AuYTe2 in P3m1
functional: DFT-PBEsol
cell volume per atom: 31.2 Å³ per atom